crystal	system	theory	remark	nearest-neighbour distance from Ni [Å]
interstitially incorporated Ni in amorphous TiO₂	charge state +3, averaged over the lowest-energy site in each cell	DFT (r2SCAN)	this method missed its lab check; a learned potential made the glass	1.85
interstitially incorporated Ni in amorphous Hf₂Si₂O₅N₂	charge state -1, averaged over the lowest-energy site in each cell	DFT (r2SCAN)	this method missed its lab check; a learned potential made the glass	1.96